Simulation summary

crystal & case & functional & N(E) within ~0.2 eV of E$_F$ [states/eV per atom] & highest spin magnetic moment among all atomic sites [μB] \\
\hline
L21 Zr$_2$TiAl & (110) facet, 4.8 Å thick & DFT-PBEsol & 1.764 & 0.000 \\